According to r²SCAN+rVV10, TiTa4S10 [R3m] has a bulk modulus of 52 GPa. At the r²SCAN level, Sc$_{3}$CrB$_{7}$ [Cmcm] shows a bulk modulus of 192 GPa.